Computed values

According to DFT (PBEsol), random substitution of titanium by chromium in TiSi2 in Fddd (2.9 defects per 100 lattice sites, i.e. 9% of the Ti sublattice) has a typical distance from Cr to the nearest Cr of 4.41 Å, a typical distance from Cr to the nearest Ti of 3.16 Å, a typical distance from Cr to the nearest Si of 2.47 Å, a typical distance from Ti to the nearest Ti of 3.15 Å, a typical distance from Ti to the nearest Si of 2.52 Å and a typical distance from Si to the nearest Si of 2.50 Å.